{"compound": "S substituting for Si at the metastable form of the coincidence interface of Si-terminated NiSi2(111) with N-terminated TiN(111)", "system": "one solute atom per 0.88 nm², matched at 7:12 surface cells, rotated by 10.9°, TiN strained by -2.8% and -2.8%", "method": "RPBE", "remark": "not checked against measurements; an idealized interface, with no sites tried inside the TiN; the clean interface may be only metastable", "lowest segregation energy, referenced to a substitutional site in bulk NiSi2 (negative values favour segregation) [eV]": -1.01}
{"compound": "Ni on the Si site at the Si-terminated NiSi2(111)/Si-terminated 3C-SiC(111) coincidence interface", "system": "substituting on the most compressed Si site, one antisite atom per 1.13 nm², matched at 9:13 surface cells, rotated by 13.9°, SiC strained by 2.9% and 2.9%", "method": "r2SCAN meta-GGA", "remark": "not checked against measurements; an idealized interface, with no sites tried inside the SiC", "energy of the segregated solute minus that of the solute on a substitutional site in bulk NiSi2 [eV]": 1.04}
{"compound": "P_Si substitution at the CSL Σ5 (210)[001] symmetric tilt boundary in CaF2-structured NiSi2", "system": "substituting for Si 0.9 Å from the boundary plane, one solute atom per 1.30 nm²", "method": "r2SCAN meta-GGA", "remark": "not checked against measurements", "energy of the segregated solute minus that of the solute on a substitutional site in bulk NiSi2 [eV]": -0.57}
{"compound": "Si substituting for Ni at the metastable form of the coincidence interface of Si-terminated NiSi2(111) with O-terminated α-quartz SiO2(0001)", "system": "one antisite atom per 0.88 nm², matched at 7:4 surface cells, rotated by 19.1°, SiO2 strained by 2.4% and 2.4%", "method": "r2SCAN meta-GGA", "remark": "not checked against measurements; an idealized interface, with no sites tried inside the SiO2; the partner has distorted; the clean interface may be only metastable", "lowest segregation energy, referenced to a substitutional site in bulk NiSi2 (negative values favour segregation) [eV]": -2.88}